{"formula": "the reaction MoCp2* + O* → Mo(cyclo[CCHCHCHCH])(Cp)* + OH* on Mo(111)", "xc": "RPBE//rev-vdW-DF2", "remark": "this method puts whole depositions too far uphill", "ΔE_rxn (species adsorbed separately) [eV]": 0.19}